First-principles data

| crystal | symmetry | system | functional | lowest Γ-point phonon frequency excluding acoustic modes (imaginary reported as negative) [cm⁻¹] |
|---|---|---|---|---|
| RuNO2F6 | Cmmm | at 6 GPa | HSE06+D3(BJ) | -38.80 |